According to r²SCAN, an O vacancy with one H 2.3 Å away (charge 0; as H on metal; the missing O was bonded to 3 In; the metals nearest to the vacant site are In at 1.9 Å, In at 2.1 Å, In at 2.2 Å, In at 2.9 Å and In at 3.3 Å) in amorphous indium zinc oxide with an atomic In:Zn ratio of 5:1 (remark: not checked against measurements; a learned potential made the glass; it may ionize in a larger cell; this form is never the stable one in HSE06) has an In, Ga and H hyperfine-induced ESR width (SD of the full spectrum about its centre) of 170.1 mT, an rms width of the whole ESR spectrum from In, Ga and H hyperfine coupling with the dominant nucleus omitted of 115.2 mT and a fractional spin participation ratio in a supercell of approximately 170 atoms of 0.075.

According to PBEsol ΔSCF on r²SCAN+rVV10 geometries, a surface Cu atom (bonded to H and 11 Cu; 1.0 Å below the adsorbate-free surface's top heavy atom) beside the adsorbed product of the step N2H4 → NHNH2* + H* (N2H4 dissociates at a bond to H) on Cu(110) (clean surface) (coverage 0.93 per nm²) (remark: the product may have lower forms) has a Cu 2p3/2 core-level binding energy relative to E_F (calibrated against one experimental peak) of 932.73 eV and a Cu 2p3/2 CLS relative to the substrate component of -0.08 eV.